The As_O defect in monoclinic HfO2 (P2_1/c, monoclinic) (charge +2, spin 1/2, on the O site with 3 Hf at a mean 2.08 Å, about C1 symmetry, nucleus: O with 3 Hf at 2.03 to 2.14 Å, 2.67 Å from the atom with the most spin) was studied in r2SCAN on HSE06 geometries (remark: this charge is never the stable one; in a test radical the isotropic part was over 25% off the all-electron value), where its isotropic ¹⁷O hyperfine constant A_iso equals -16.7 MHz and its uniaxial hyperfine constant b of the oxygen-17 nucleus (A∥ = a + 2b) equals -6.75 MHz.

Si on Ga's site next to interstitial O in beta-Ga2O3 (C2/m) (charge 0, spin 1/2, on the Ga site with 4 O at a mean 1.84 Å, about C1 symmetry, nucleus: O with 1 Si at 1.76 Å, 2 Ga at 1.92 to 2.02 Å and 1 O at 2.01 Å, 2.01 Å from the atom with the most spin) was studied in r2SCAN on HSE06 geometries (remark: this charge is never the stable one; in a test radical the isotropic part was over 25% off the all-electron value), where its isotropic ¹⁷O hyperfine constant A_iso equals -66.9 MHz and its uniaxial hyperfine constant b of the oxygen-17 nucleus (A∥ = a + 2b) equals -45.4 MHz.

The Vac_O-C_Si associate in low quartz (SiO2) (charge +1, spin 1/2, about C1 symmetry, nucleus: O with 2 Si at 1.61 to 1.62 Å, 1.62 Å from the atom with the most spin) was studied in PBEsol on HSE06 geometries (remark: this charge is never the stable one), where its isotropic ¹⁷O hyperfine constant A_iso equals -48.3 MHz, its uniaxial hyperfine constant b of the oxygen-17 nucleus (A∥ = a + 2b) equals -12.8 MHz, its nuclear quadrupole coupling constant of ¹⁷O equals -4.93 MHz and its Voronoi spin population of the atom equals 0.080 electrons.

Within HSE06, Ge on Al's site in alpha-Al2O3 (R-3c) (charge -2, spin 1/2, about C3 symmetry, nucleus: O with 4 Al at 1.87 to 1.99 Å, 2.86 Å from the atom with the most spin, mean of 3 alike) (remark: this charge is never the stable one) is found to have an isotropic ¹⁷O hyperfine constant A_iso of -55.9 MHz, a uniaxial hyperfine constant b of the oxygen-17 nucleus (A∥ = a + 2b) of -5.44 MHz, a nuclear quadrupole coupling constant of ¹⁷O of 2.44 MHz, a η_Q of 0.38, a Voronoi spin population of the atom of 0.052 electrons and a s-orbital spin population in the atom's PAW sphere of 0.006 electrons.